## an O vacancy holding one H in amorphous InGaZnO4 of low density (4.75 g/cm³), mean over 5 sites with 2 In + 1 Ga around the site
DFT-HSE06 results
remark: a learned potential made the glass; not checked against measurements
reaction energy per H of filling the vacancy from H2 gas (negative if favourable) (charge 0 when empty and +1 when filled, Fermi level at the conduction band minimum): -0.01 eV
reaction energy per H of filling the vacancy from H2 gas (negative if favourable) (charge +2 when empty and +1 when filled, Fermi level at the conduction band minimum): -1.00 eV

## an O vacancy holding one H in amorphous In2O3, mean over sites
HSE06 (relaxed in HSE06) results
remark: a learned potential made the glass; not checked against measurements
reaction energy per H of filling the vacancy from H2 gas (negative if favourable) (charge +2 when empty and +1 when filled, Fermi level at the conduction band minimum): 0.23 eV

## V_O+H complex in a-GaZnO with Ga:Zn = 2:1, averaged over sites
DFT-HSE06 results
remark: a learned potential made the glass; not checked against measurements
reaction energy per H of filling the vacancy from H2 gas (negative if favourable) (charge 0 when empty and +1 when filled, Fermi level at the conduction band minimum): 0.14 eV
reaction energy per H of filling the vacancy from H2 gas (negative if favourable) (charge +2 when empty and +1 when filled, Fermi level at the conduction band minimum): -0.92 eV

## O vacancy that has trapped two H in amorphous In–Zn oxide of composition In:Zn = 2:1, averaged over sites
HSE06 (relaxed in HSE06) results
remark: a learned potential made the glass; not checked against measurements
reaction energy per H of filling the vacancy from H2 gas (negative if favourable) (charge 0 when empty and 0 when filled, Fermi level at the conduction band minimum): 0.20 eV

## one H atom captured in an O vacancy in a-InGaZnO_x (In:Ga:Zn = 3:2:1), averaged over sites
DFT-HSE06 results
remark: a learned potential made the glass; not checked against measurements
reaction energy per H of filling the vacancy from H2 gas (negative if favourable) (charge 0 when empty and +1 when filled, Fermi level at the conduction band minimum): -0.47 eV
reaction energy per H of filling the vacancy from H2 gas (negative if favourable) (charge +2 when empty and +1 when filled, Fermi level at the conduction band minimum): -0.25 eV

## one H atom captured in an O vacancy in a-InGaZnO_x (In:Ga:Zn = 1:4:1), averaged over sites
HISS results
remark: a learned potential made the glass; not checked against measurements
reaction energy per H of filling the vacancy from H2 gas (negative if favourable) (charge 0 when empty and +1 when filled, Fermi level at the conduction band minimum): 0.06 eV
reaction energy per H of filling the vacancy from H2 gas (negative if favourable) (charge +2 when empty and +1 when filled, Fermi level at the conduction band minimum): -1.31 eV

## V_O filled by two H in amorphous In-Ga-Zn-O, In:Ga:Zn = 4:2:3, averaged over sites
HSE06 (relaxed in HSE06) results
remark: a learned potential made the glass; not checked against measurements
reaction energy per H of filling the vacancy from H2 gas (negative if favourable) (charge 0 when empty and 0 when filled, Fermi level at the conduction band minimum): 0.25 eV
reaction energy per H of filling the vacancy from H2 gas (negative if favourable) (charge +2 when empty and 0 when filled, Fermi level at the conduction band minimum): 0.33 eV

## O vacancy that has trapped two H in amorphous In–Ga oxide of composition In:Ga = 1:5, averaged over sites
DFT-r2SCAN results
remark: a learned potential made the glass; not checked against measurements
reaction energy per H of filling the vacancy from H2 gas (negative if favourable) (charge 0 when empty and 0 when filled, Fermi level at the conduction band minimum): 0.03 eV
reaction energy per H of filling the vacancy from H2 gas (negative if favourable) (charge +2 when empty and 0 when filled, Fermi level at the conduction band minimum): -0.07 eV